Simulation summary

tetragonal (P42/nmc) Hf0.5Zr0.5O2 with Ga on 6.25% of the cation sites and compensating vacancies on 1.56% of the O sites, clamped to the polar phase's (111) plane at -3% biaxial strain, in its own lowest orientation, one quasi-random Hf15Zr15Ga2O63 cell | r2SCAN+rVV10 (remark: this method missed its lab check; the tetragonal cell is distorted, and is tetragonal only on average) | energy relative to the antipolar Pbca film: -41.2 meV per formula unit